[r2SCAN+rVV10] Sr2FeNbO6 (space group P21/c), (010) surface, 11.1 Å film (remark: not the ground state): surface energy = 1.43 J/m2
[r²SCAN] Y2IrSi2 (space group P4/mbm): formation energy = -1.03 eV/atom
[GGA-PBEsol] chalcopyrite AgGaS2, Na_Ga defect, 1 in 10: substitution energy = 1.79 eV
[SOGGA11] Ti6CoIn2 (space group #189), Sn_In defect, 1 in 6: substitution energy = -1.03 eV
[HISS] (311)-oriented fcc Ag surface, 8.6 Å film (remark: doubtful: it includes the strain energy of another functional's geometry): surface energy = 0.93 J/m2; vs experiment: Ag (Fm-3m): mean surface energy = 1.14 J/m²
[r²SCAN] (100)-oriented HfZrCoAs surface (space group #11), 9.9 Å film: work function = 4.03 eV
[GGA-PBEsol] L21 TiCu2Al, Nb_Ti defect, 1 in 8: substitution energy = 0.91 eV
[r²SCAN] (101)-oriented InGaTe2 surface (space group #140), 5.2 Å film: ionization energy = 4.74 eV
[GGA-PBEsol] EuCa2SnPb3 (space group #15): net magnetic moment = 0.99 μB/atom
[PET-OMat-S (machine-learned potential)] CsNa2H3 (space group Immm), neutral Cs vacancy, 30-atom cell, from the pure elements: formation energy = 1.99 eV
[DFT-LDA] Zr (space group Fm-3m), neutral Zr interstitial, 27-atom cell, from the pure elements (remark: doubtful: it includes the strain energy of another functional's geometry): formation energy = 2.75 eV
[PET-OMat-S (machine-learned potential)] V2WMoSi8 (space group P2/m), Ti substituting for V (site 2 of 2), 1 in 4: substitution energy = 0.08 eV
[HSE] Mn2Ti3O8 (space group #12) (remark: not the ground state): net magnetic moment = 0.77 μB/atom
[vdW-DF-C09] In2Ga2SeTe3 (space group #156), Pb_In defect (site 1 of 2), 1 in 8 (remark: doubtful: it includes the strain energy of another functional's geometry): substitution energy = 0.90 eV
[MACE-MPA-0 (machine-learned potential)] Pt5S2Se6Te2 (space group #1), Bi_Te defect (site 1 of 2), 1 in 4 (remark: doubtful: it includes the strain energy of another functional's geometry): substitution energy = 0.42 eV
[r²SCAN] LaP2 (space group #9): formation energy = -1.28 eV/atom